DFT results

LAK predicts that tetragonal NbRh3Al2 in P4/mmm has a density of states within about 0.2 eV of the Fermi level of 0.300 states/eV per atom.
DFT-LDA predicts that hexagonal ordered ScTe0.5S0.5 in P63/mmc (ε_biax = -2.4% in the (0001) plane) has a volume of 19 Å³/atom.
DFT (PBEsol) predicts that Co5Si in Cmmm has a volume of 10 Å³/atom.
r2SCAN+rVV10 predicts that orthorhombic Hf3TaC4 in Cmmm has a density of states within about 0.2 eV of the Fermi level of 0.168 states/eV per atom.
DFT-LDA gives rhombohedral ordered InAs0.75Sb0.25 in R3m a volume of 29 Å³/atom.
HSE06 hybrid DFT predicts that monoclinic GaAl3As3Sb in Cm (ε_biax = -1.5% in the (100) plane) has a calculated smallest direct gap of 1.543 eV, an energy relative to the unstrained cell of 5.556 meV/atom and a mean in-plane stress, positive in tension of -2.487 GPa.
HSE06 hybrid DFT predicts that Nb3Pb in Cmcm has a density of states within about 0.2 eV of the Fermi level of 0.603 states/eV per atom.
MS-PBEl gives trigonal ZnNbF6 in P312 (remark: doubtful: a missing or small moment may come from starting with too little spin, or none) a density of states within about 0.2 eV of the Fermi level of 1.583 states/eV per atom.